{"compound": "(100) Au₂SrP surface", "space_group": "I-4m2", "system": "6.5 Å thick", "method": "r²SCAN", "E_vac − EF [eV]": 3.59}
{"compound": "LiMgCl2Br", "space_group": "P21/m", "system": "neutral Li vacancy, 30-atom cell", "method": "HSE", "remark": "doubtful: the run may have ended in a false, metastable or unconverged electronic or spin state", "computed largest eigenvalue gap in the neighborhood of the Fermi level [eV]": 5.776, "computed occupied-unoccupied gap [eV]": 0.000, "maximum site-projected spin moment [μ_B]": 0.352}